DFT results

Li₂TeI₆ in R3̄ / r²SCAN+D3(BJ) / C13 5.95 GPa / C33 19.99 GPa / C44 5.70 GPa / ν_VRH 0.244